Zr–SH bond cleavage in gas-phase Zr(SH)
functional: PBE0-D3(BJ)//ωB97X-D3(BJ)
remark: not checked against measurements; a ground state's spin is unsure; an atom's spin-orbit lowering may be too small; the neutral has a lower form
0 K bond dissociation energy: 3.86 eV